Calculated properties

When Ga₄In₂PSb₃As₂ [Pm] is calculated with DFT-LDA, the alloy formation enthalpy from the Pm parent compounds In₂Ga₄PAs₅ and In₂Ga₄PSb₅ is 26.90 meV atom⁻¹.